According to LAK with a full core hole on r2SCAN geometries, the mean spectrum of 8 random O atoms in a-InGaZnO4 (cooling rate 3 K/ps) (defect-free, quenched sample 4, 1 eV broadening, energy scale calibrated to ZnO's measured peak) (remark: such values missed their lab check; a learned potential made the glass) has an onset energy of the oxygen K-edge NEXAFS spectrum at the 0.25 Mb level of 532.18 eV, a center of gravity of the O K-edge absorption from 528 to 548 eV of 538.53 eV and an energy position E_max of the only O K-edge XAS maximum of 534.2 eV.
At the r2SCAN with half a core hole level, an O atom (neighbours In at 2.08 Å (which has 5 O), Zn at 2.12 Å (5 O), Zn at 2.15 Å (4 O), In at 2.21 Å (5 O); 2.87 Å from the defect) at an O vacancy (charge +2; the missing O was bonded to 2 In and 2 Zn; nearest metals In at 1.6 Å, Zn at 2.8 Å, In at 2.8 Å, Zn at 3.2 Å and Zn at 3.2 Å) in In-Zn-O in the amorphous phase (In:Zn at. ratio 1:3) (1 eV broadening, energy scale calibrated to ZnO's measured peak) (remark: such values missed their lab check; a learned potential made the glass; includes a lasting rearrangement of the glass) shows an onset energy of the oxygen K-edge NEXAFS spectrum at the 0.25 Mb level of 530.91 eV, a center of gravity of the O K-edge absorption from 528 to 548 eV of 538.16 eV, an O K-edge XAS peak position (1st of 4 peaks) of 532.5 eV, an O K-edge photoabsorption peak location (no. 2 of 4) of 535.0 eV, an energy of the 3rd of 4 peaks in the O K-edge XAS spectrum of 538.5 eV and a photon energy of the 4th of 4 absorption maxima at the oxygen K edge of 547.1 eV.
At the LAK with a full core hole on r2SCAN geometries level, an O atom (neighbours Ga at 1.86 Å (which has 4 O), Zn at 2.12 Å (4 O), In at 2.16 Å (5 O), Zn at 2.18 Å (4 O); 2.54 Å from the defect) at an O vacancy (charge +2; the missing O was bonded to 1 In, 1 Ga and 2 Zn; nearest metals In at 2.3 Å, Zn at 2.4 Å, Zn at 2.5 Å, Ga at 3.1 Å and Zn at 3.2 Å) in a-InGaZnO (In:Ga:Zn = 4:1:1) (1 eV broadening, energy scale calibrated to ZnO's measured peak) (remark: such values missed their lab check; a learned potential made the glass; includes a lasting rearrangement of the glass) shows an onset energy of the oxygen K-edge NEXAFS spectrum at the 0.25 Mb level of 531.97 eV, a center of gravity of the O K-edge absorption from 528 to 548 eV of 538.26 eV and an energy position E_max of the only O K-edge XAS maximum of 536.0 eV.
According to r2SCAN with a full core hole, the mean spectrum of 8 random O atoms in a-InGaZnO (In:Ga:Zn = 2:1:1) (defect-free, quenched sample 2, 1 eV broadening, energy scale calibrated to ZnO's measured peak) (remark: such values missed their lab check; a learned potential made the glass) has an onset energy of the oxygen K-edge NEXAFS spectrum at the 0.25 Mb level of 531.75 eV, a center of gravity of the O K-edge absorption from 528 to 548 eV of 538.54 eV, an O K-edge XAS peak position (1st of 2 peaks) of 533.8 eV and an O K-edge photoabsorption peak location (no. 2 of 2) of 537.5 eV.
According to r2SCAN with half a core hole, an O atom (neighbours Zn at 1.91 Å (which has 4 O), Zn at 1.91 Å (4 O), In at 2.04 Å (5 O)) in a-InGaZnO (In:Ga:Zn = 5:1:6) (defect-free, quenched sample 3, 1 eV broadening, energy scale calibrated to ZnO's measured peak) (remark: such values missed their lab check; a learned potential made the glass) has an onset energy of the oxygen K-edge NEXAFS spectrum at the 0.25 Mb level of 531.42 eV, a center of gravity of the O K-edge absorption from 528 to 548 eV of 538.60 eV, an O K-edge XAS peak position (1st of 2 peaks) of 534.8 eV and an O K-edge photoabsorption peak location (no. 2 of 2) of 544.2 eV.
According to r2SCAN with a full core hole, an O atom (neighbours Ga at 1.88 Å (which has 4 O), Ga at 1.88 Å (4 O), Ga at 1.96 Å (5 O)) in amorphous-phase Ga2O3 (defect-free, quenched sample 2, 1 eV broadening, energy scale calibrated to ZnO's measured peak) (remark: such values missed their lab check; a learned potential made the glass) has an onset energy of the oxygen K-edge NEXAFS spectrum at the 0.25 Mb level of 533.08 eV, a center of gravity of the O K-edge absorption from 528 to 548 eV of 538.77 eV, an O K-edge XAS peak position (1st of 2 peaks) of 534.6 eV and an O K-edge photoabsorption peak location (no. 2 of 2) of 538.5 eV.
At the r2SCAN with a full core hole level, an O atom (neighbours Ga at 1.94 Å (which has 4 O), Ga at 1.94 Å (4 O), Zn at 2.11 Å (4 O), In at 2.24 Å (5 O); 3.72 Å from the defect) at an O vacancy (charge +2; the missing O was bonded to 2 In, 1 Ga and 1 Zn; nearest metals Ga at 2.1 Å, In at 2.3 Å, Zn at 2.5 Å, In at 2.7 Å and Ga at 3.6 Å) in amorphous In-Ga-Zn oxide (In:Ga:Zn = 1:3:2) (1 eV broadening, energy scale calibrated to ZnO's measured peak) (remark: such values missed their lab check; a learned potential made the glass; includes a lasting rearrangement of the glass) shows an onset energy of the oxygen K-edge NEXAFS spectrum at the 0.25 Mb level of 532.82 eV, a center of gravity of the O K-edge absorption from 528 to 548 eV of 538.57 eV, an O K-edge XAS peak position (1st of 2 peaks) of 535.0 eV and an O K-edge photoabsorption peak location (no. 2 of 2) of 545.7 eV.
According to LAK with a full core hole on r2SCAN geometries, an O atom (neighbours Ga at 1.83 Å (which has 5 O), In at 2.10 Å (5 O), In at 2.16 Å (4 O); 3.34 Å from the defect) at an O vacancy (charge 0; the missing O was bonded to 3 In and 1 Zn; nearest metals In at 1.7 Å, In at 1.8 Å, In at 2.7 Å, Zn at 2.7 Å and In at 3.6 Å) in a-InGaZnO (In:Ga:Zn = 5:1:3) (1 eV broadening, energy scale calibrated to ZnO's measured peak) (remark: such values missed their lab check; a learned potential made the glass) has an onset energy of the oxygen K-edge NEXAFS spectrum at the 0.25 Mb level of 531.63 eV, a center of gravity of the O K-edge absorption from 528 to 548 eV of 538.43 eV, an O K-edge XAS peak position (1st of 3 peaks) of 535.3 eV, an O K-edge photoabsorption peak location (no. 2 of 3) of 538.4 eV and an energy of the 3rd of 3 peaks in the O K-edge XAS spectrum of 544.9 eV.
At the r2SCAN with half a core hole level, an O atom (neighbours In at 2.05 Å (which has 5 O), In at 2.09 Å (6 O), In at 2.25 Å (6 O), In at 2.47 Å (6 O)) in In-Ga-O in the amorphous phase (In:Ga at. ratio 3:1) (defect-free, quenched sample 1, rearranged to a lower form, 1 eV broadening, energy scale calibrated to ZnO's measured peak) (remark: such values missed their lab check; a learned potential made the glass) shows an onset energy of the oxygen K-edge NEXAFS spectrum at the 0.25 Mb level of 531.29 eV, a center of gravity of the O K-edge absorption from 528 to 548 eV of 538.53 eV, an O K-edge XAS peak position (1st of 3 peaks) of 533.2 eV, an O K-edge photoabsorption peak location (no. 2 of 3) of 537.4 eV and an energy of the 3rd of 3 peaks in the O K-edge XAS spectrum of 540.8 eV.
According to r2SCAN with a full core hole, an O atom (neighbours In at 2.08 Å (which has 5 O), In at 2.20 Å (5 O), In at 2.27 Å (6 O)) in a-InGaZnO (In:Ga:Zn = 10:1:1) (defect-free, quenched sample 1, 1 eV broadening, energy scale calibrated to ZnO's measured peak) (remark: such values missed their lab check; a learned potential made the glass) has an onset energy of the oxygen K-edge NEXAFS spectrum at the 0.25 Mb level of 531.03 eV, a center of gravity of the O K-edge absorption from 528 to 548 eV of 538.04 eV, an O K-edge XAS peak position (1st of 4 peaks) of 533.0 eV, an O K-edge photoabsorption peak location (no. 2 of 4) of 538.1 eV, an energy of the 3rd of 4 peaks in the O K-edge XAS spectrum of 543.6 eV and a photon energy of the 4th of 4 absorption maxima at the oxygen K edge of 546.5 eV.
According to r2SCAN with a full core hole, an O atom (neighbours In at 2.09 Å (which has 5 O), In at 2.09 Å (6 O), In at 2.11 Å (5 O)) in amorphous-phase In2O3 (defect-free, quenched sample 1, 1 eV broadening, energy scale calibrated to ZnO's measured peak) (remark: such values missed their lab check; a learned potential made the glass) has an onset energy of the oxygen K-edge NEXAFS spectrum at the 0.25 Mb level of 531.07 eV, a center of gravity of the O K-edge absorption from 528 to 548 eV of 538.22 eV, an O K-edge XAS peak position (1st of 2 peaks) of 533.1 eV and an O K-edge photoabsorption peak location (no. 2 of 2) of 537.8 eV.
At the r2SCAN with half a core hole level, an O atom (neighbours Ga at 1.84 Å (which has 4 O), Ga at 1.86 Å (4 O), Zn at 1.89 Å (4 O); 2.48 Å from the defect) at an O vacancy (charge +2; the missing O was bonded to 3 Ga; nearest metals Ga at 2.5 Å, Ga at 2.7 Å, Ga at 3.3 Å, Zn at 3.3 Å and Zn at 3.4 Å) in a-InGaZnO (In:Ga:Zn = 1:2:1) (1 eV broadening, energy scale calibrated to ZnO's measured peak) (remark: such values missed their lab check; a learned potential made the glass; includes a lasting rearrangement of the glass) shows an onset energy of the oxygen K-edge NEXAFS spectrum at the 0.25 Mb level of 533.00 eV, a center of gravity of the O K-edge absorption from 528 to 548 eV of 539.34 eV, an O K-edge XAS peak position (1st of 2 peaks) of 536.4 eV and an O K-edge photoabsorption peak location (no. 2 of 2) of 540.0 eV.
According to r2SCAN with a full core hole, an O atom (neighbours In at 2.07 Å (which has 5 O), In at 2.11 Å (5 O), In at 2.12 Å (5 O)) in a-InGaZnO (In:Ga:Zn = 3:1:1) (defect-free, quenched sample 2, 1 eV broadening, energy scale calibrated to ZnO's measured peak) (remark: such values missed their lab check; a learned potential made the glass) has an onset energy of the oxygen K-edge NEXAFS spectrum at the 0.25 Mb level of 531.17 eV, a center of gravity of the O K-edge absorption from 528 to 548 eV of 538.31 eV, an O K-edge XAS peak position (1st of 3 peaks) of 532.8 eV, an O K-edge photoabsorption peak location (no. 2 of 3) of 536.5 eV and an energy of the 3rd of 3 peaks in the O K-edge XAS spectrum of 540.1 eV.
At the r2SCAN with a full core hole level, an O atom (neighbours Zn at 1.98 Å (which has 4 O), In at 2.11 Å (5 O), Zn at 2.12 Å (5 O), In at 2.27 Å (6 O)) in amorphous In-Ga-Zn oxide (In:Ga:Zn = 2:2:1) (defect-free, quenched sample 4, 1 eV broadening, energy scale calibrated to ZnO's measured peak) (remark: such values missed their lab check; a learned potential made the glass) shows an onset energy of the oxygen K-edge NEXAFS spectrum at the 0.25 Mb level of 531.38 eV, a center of gravity of the O K-edge absorption from 528 to 548 eV of 538.63 eV, an O K-edge XAS peak position (1st of 3 peaks) of 534.2 eV, an O K-edge photoabsorption peak location (no. 2 of 3) of 537.4 eV and an energy of the 3rd of 3 peaks in the O K-edge XAS spectrum of 542.9 eV.
According to r2SCAN with a full core hole, an O atom (neighbours Zn at 1.92 Å (which has 4 O), Zn at 1.96 Å (4 O), Zn at 2.04 Å (5 O), In at 2.21 Å (5 O)) in In-Zn-O in the amorphous phase (In:Zn at. ratio 1:1) (defect-free, quenched sample 4, 1 eV broadening, energy scale calibrated to ZnO's measured peak) (remark: such values missed their lab check; a learned potential made the glass) has an onset energy of the oxygen K-edge NEXAFS spectrum at the 0.25 Mb level of 531.74 eV, a center of gravity of the O K-edge absorption from 528 to 548 eV of 538.69 eV, an O K-edge XAS peak position (1st of 3 peaks) of 534.2 eV, an O K-edge photoabsorption peak location (no. 2 of 3) of 536.9 eV and an energy of the 3rd of 3 peaks in the O K-edge XAS spectrum of 541.4 eV.
At the r2SCAN with a full core hole level, an O atom (neighbours In at 2.04 Å (which has 5 O), In at 2.07 Å (5 O), In at 2.08 Å (5 O)) in amorphous In-Ga-Zn oxide (In:Ga:Zn = 3:1:2) (defect-free, quenched sample 3, 1 eV broadening, energy scale calibrated to ZnO's measured peak) (remark: such values missed their lab check; a learned potential made the glass) shows an onset energy of the oxygen K-edge NEXAFS spectrum at the 0.25 Mb level of 531.50 eV, a center of gravity of the O K-edge absorption from 528 to 548 eV of 538.51 eV, an O K-edge XAS peak position (1st of 3 peaks) of 533.2 eV, an O K-edge photoabsorption peak location (no. 2 of 3) of 535.5 eV and an energy of the 3rd of 3 peaks in the O K-edge XAS spectrum of 546.8 eV.
At the LAK with a full core hole on r2SCAN geometries level, an O atom (neighbours In at 2.09 Å (which has 6 O), In at 2.11 Å (6 O), In at 2.24 Å (5 O), In at 2.26 Å (6 O); 3.19 Å from the defect) at an O vacancy (charge +2; the missing O was bonded to 1 In and 2 Ga; nearest metals Ga at 1.9 Å, In at 2.5 Å, Ga at 2.7 Å, In at 3.4 Å and Ga at 3.5 Å) in In-Ga-O in the amorphous phase (In:Ga at. ratio 1:1) (1 eV broadening, energy scale calibrated to ZnO's measured peak) (remark: such values missed their lab check; a learned potential made the glass; includes a lasting rearrangement of the glass) shows an onset energy of the oxygen K-edge NEXAFS spectrum at the 0.25 Mb level of 531.64 eV, a center of gravity of the O K-edge absorption from 528 to 548 eV of 538.28 eV, an O K-edge XAS peak position (1st of 3 peaks) of 532.9 eV, an O K-edge photoabsorption peak location (no. 2 of 3) of 535.1 eV and an energy of the 3rd of 3 peaks in the O K-edge XAS spectrum of 539.5 eV.
At the LAK with a full core hole on r2SCAN geometries level, an O atom (neighbours Ga at 1.89 Å (which has 4 O), Ga at 1.91 Å (4 O), Zn at 2.06 Å (5 O), Zn at 2.11 Å (4 O)) in amorphous In-Ga-Zn oxide (In:Ga:Zn = 1:3:6) (defect-free, quenched sample 1, 1 eV broadening, energy scale calibrated to ZnO's measured peak) (remark: such values missed their lab check; a learned potential made the glass) shows an onset energy of the oxygen K-edge NEXAFS spectrum at the 0.25 Mb level of 533.22 eV, a center of gravity of the O K-edge absorption from 528 to 548 eV of 538.47 eV and an energy position E_max of the only O K-edge XAS maximum of 535.5 eV.